Computed values

CoCrP2(001) surface (P21/m), film thickness 5.8 Å by HSE03 => mean density of states in a window of roughly ±0.2 eV centred on EF 0.176 states/eV per atom, spin polarization near EF 54.63 %, max. atomic spin moment ms 2.854 μB
Fe10Si(100) surface (C2/m), film thickness 9.9 Å by HSE => mean density of states in a window of roughly ±0.2 eV centred on EF 0.268 states/eV per atom, spin polarization near EF -15.26 %, max. atomic spin moment ms 3.285 μB
MgScGa, (110)-oriented film, ~9 Å thick, outermost Sc replaced by La by BEEF-vdW => mean density of states in a window of roughly ±0.2 eV centred on EF 0.443 states/eV per atom
Ba2CaFeO6 (Fm-3m) by r²SCAN => mean density of states in a window of roughly ±0.2 eV centred on EF 0.408 states/eV per atom, spin polarization near EF -99.95 %, max. atomic spin moment ms 2.431 μB
CaMn2Bi2(010) surface (P21/m), film thickness 4.0 Å by GGA-PBEsol (remark: not the ground state) => mean density of states in a window of roughly ±0.2 eV centred on EF 0.911 states/eV per atom, spin polarization near EF -4.03 %, max. atomic spin moment ms 3.896 μB
CaPdCuZn(11-20) surface (R3m), film thickness 6.4 Å by GGA-PBEsol (remark: doubtful) => mean density of states in a window of roughly ±0.2 eV centred on EF 0.379 states/eV per atom
Sc3In2Se6 (C2/m), (010) surface, 11.5 Å film by HSEsol => mean density of states in a window of roughly ±0.2 eV centred on EF 0.183 states/eV per atom
Co3Cu(11-20) surface (R-3m), film thickness 4.9 Å by HISS (remark: doubtful: the cells may be in different spin or electronic states, so their differences needn't come from the stated change) => mean density of states in a window of roughly ±0.2 eV centred on EF 0.279 states/eV per atom, spin polarization near EF 13.06 %, max. atomic spin moment ms 2.305 μB